Simulation summary

ωB97X-D3(BJ) gives the reactant complex of the gas-phase reaction Ru(C2H5)Cp(CO)2 + Si(NH2)(OSiH3)3 → Ru(NHSi(OSiH3)3)Cp(CO)2 + C2H6 (singlet; second reactant: a molecular model of an amino group on oxide; surface modeled: silicon oxynitride) a Ru–C separation for the bond that undergoes scission in the reaction of 2.13 Å, a Mayer bond order (MBO) of the Ru–C bond cleaved during the reaction of 0.90, a H–N separation for the bond that undergoes scission in the reaction of 1.01 Å, a Mayer bond order (MBO) of the H–N bond cleaved during the reaction of 0.93, a r(Ru–N) for the bond made in the reaction of 4.69 Å and a Mayer bond order for the ruthenium–nitrogen bond established in the course of the reaction of 0.00.